First-principles data

Task: estimate the PBEsol ΔSCF on r2SCAN geometries result for a Pt atom (bonded to 1 N at 1.96 Å, 7 Pt at 2.71 to 2.83 Å and 1 Hf at 3.50 Å; bonded to the added N; in the electrode's outer plane) at interstitial N (0.9 Å outside the electrode's outer plane) in a stack of amorphous HfO$_2$ sandwiched between two Pt(111) electrodes (remark: atoms' shifts narrowly missed their lab check; one small model of the interface; the stack has a lower, rebuilt form).
Answer: Pt 4f core-level shift relative to the mean binding energy inside the defect-free electrode 0.42 eV, Pt 4f ΔBE (initial-state part, ref. mean BE inside the electrode without the defect) 0.09 eV and final-state (FS) part of the platinum 4f photoemission shift from the average line inside the electrode before the defect is introduced 0.33 eV

Q: What does r2SCAN+rVV10 give for the band of the Si-O stretch of O bonded to two Al and Si (mixed with the bend of OH bonded to two Al; skeletal bend at Si bonded to three C and O; one mode per cell) at the reacting site before the step O-SiMe3* + AlMe3 → O-AlMe2* + SiMe4 (earlier: SiMe3(NMe2) binds at O-H and loses NMe2 as HNMe2) on hydroxylated α-Al$_2$O$_3$(0001) (15.3 bridging OH/nm²) (cell area 1.4 nm²) (remark: such values missed their lab check in r2SCAN+rVV10)?
A: The harmonic normal-mode frequency is 937 cm⁻¹.

Task: estimate the DFT (r2SCAN) result for an O atom (bonded to 2 Ga and 1 Zn; 2.94 Å from the defect) at an O vacancy (charge 0; the missing O was bonded to 2 Ga and 1 Zn; nearest metals Ga at 1.5 Å, Ga at 1.6 Å, Zn at 2.4 Å, Zn at 3.1 Å and Ga at 3.2 Å) in Ga-Zn-O in the amorphous phase (Ga:Zn at. ratio 2:1) (remark: not checked against measurements; a learned potential made the glass; with the core hole its sign may differ).
Answer: initial-state oxygen 1s core-electron binding energy minus its mean value in the film without defects -0.11 eV and O 1s binding energy shift without final-state effects, relative to the same atom in the absence of the defect 0.12 eV

Task: estimate the PBEsol on rescaled r2SCAN geometries result for a free-standing 0.43 nm thick (11-20) film of Al3Ir (P63/mmc) (2 atomic layers, 300 K, current along [1-100]) (remark: not checked against measurements).
Answer: width-normalized ballistic conductance at ΔE$_F$ = -0.2 eV 2.70 G₀/nm, width-normalized ballistic conductance at ΔE$_F$ = -0.1 eV 2.29 G₀/nm, width-normalized ballistic conductance at ΔE$_F$ = +0.1 eV 3.85 G₀/nm and width-normalized ballistic conductance at ΔE$_F$ = +0.2 eV 3.50 G₀/nm